Calculations on Ga4AuPt3Sr2 in P-4m2 (+2% biaxial (001) strain at constant perpendicular cell length) with r²SCAN yield a density of states within about 0.2 eV of the Fermi level of 0.463 states/eV per atom, an energy relative to the unstrained cell of 9.427 meV/atom and a mean in-plane stress, positive in tension of 3.616 GPa.

With HSE06, we obtain for CdCsSb in P63mc a calculated smallest direct gap of 0.374 eV.